Computed values

When the reaction CHO2* + H* → H2 + CO2* at a full inhibitor layer of HCOOH (bound by HCOOH + OH* → CHO2* + H2O; 4.5 per nm²) on amorphous Al2O3 with 7.2 OH per nm² (1.11 nm² cell) is calculated with r²SCAN+rVV10 (remark: this method missed its lab check on layers' densities and losses; a product that is written as adsorbed lies loose; one patch of a glass that a learned potential made; other bonds change too; the initial surface has a lower form; the slab has a lower form), the ΔE$_{rxn}$ to the separated products is 1.01 eV.